Calculations on a Zn atom (bonded to 4 O; 3.48 Å from the defect) at an O vacancy holding two H (charge 0; as two H on metals; the missing O was bonded to 1 Ga and 3 Zn; nearest metals Ga at 1.6 Å, Zn at 2.1 Å, Zn at 2.2 Å, Zn at 3.0 Å and Zn at 3.5 Å) in amorphous Ga-Zn mixed oxide with a molar Ga-to-Zn ratio of 1:5 with r2SCAN (remark: not checked against measurements; a learned potential made the glass; includes a lasting rearrangement of the glass; with the core hole its sign may differ) yield an initial-state Zn 1s core-level binding energy shift relative to the Zn average in the defect-free film of -0.37 eV and an initial-state ΔBE(Zn 1s) vs. the same atom without the defect of -0.13 eV. With RPBE//rev-vdW-DF2, we obtain for the reaction Ru(C2H5)Cp(CO)2* → Ru(C2H5)(CO)2* + (Cp)* on Ru(0001) precovered with 3.1 C2H5 per nm² (1.59 nm² cell) (remark: the barrier may be too high, as the path starts above the reactants' lowest state; the path may rise further; any barrier to entering the layer is left out; only an estimate, as no saddle converged) a transition-state energy referenced to the vapor-phase reactant of 1.15 eV. With ωB97M-V/SMD//B3LYP-D4, we obtain for the aqueous cleavage of the Ti-N bond of Ti(OH)3-NHTi(OH)3 (a cluster model of the oxidised surface of a nitride of Ti) by acid hydrolysis with H3O⁺ (3 further explicit waters, etchant at 1 mol/L, hydrolysis) (remark: this method missed its lab check; rough, as its top isn't a saddle; the metal has fewer neighbors than in many solids, so may react far more easily than its film; the metal may hold too few waters; ωB97M-V's barriers on metals are below measured ones; forms with a further bridge, which can be much lower, were left out) a ΔG‡ at 25 °C (maximum rise in G from the reactants or any prior minimum) of 30.2 kJ/mol and a log₁₀(k_TST/s⁻¹) per bond (25 °C, [etchant] = 1 M) of 7.5. Calculations on the V_Mo–P complex in AlMo₃ [Pm-3n] with PBEsol on rescaled r²SCAN geometries (remark: not checked against measurements) yield a log10 of the vacancy concentration per host atom required to trap 50% of the P at 100 °C of -94.0, a log10 of the vacancy concentration per host atom required to trap 50% of the P at 400 °C of -52.5 and a log10 of the vacancy concentration per host atom required to trap 50% of the P at 800 °C of -33.2.